Calculated properties

Within PBE, a neutral missing Br atom (v_Br) in vacancy-ordered double perovskite rubidium hexabromoplatinate (space group Fm3̄m, no. 225) (periodic cell with 36 atoms) is found to have a mean outward shift of the defect site's first shell of neighbours of -0.030 Å and a largest shift of a host atom of 0.202 Å.
A neutral missing As atom (v_As) (next to 2 Al and 2 In) in InAl₂As₂Sb (space group Imm2, no. 44) (periodic cell with 30 atoms) was studied in r2SCAN, where its mean outward shift of the defect site's first shell of neighbours equals -0.370 Å and its largest shift of a host atom equals 0.905 Å.
A neutral Si-on-Ge antisite (Si_Ge) in Si₃C₂Ge (space group Pmm2, no. 25) (periodic cell with 24 atoms) was studied in PBE, where its mean outward shift of the defect site's first shell of neighbours equals -0.054 Å and its largest shift of a host atom equals 0.123 Å.
A neutral Zr-on-Cu antisite (Zr_Cu) in ZrCuSi₂ (space group P4/nmm, no. 129) (periodic cell with 32 atoms) was studied in PBEsol, where its mean outward shift of the defect site's first shell of neighbours equals 0.128 Å and its largest shift of a host atom equals 0.234 Å.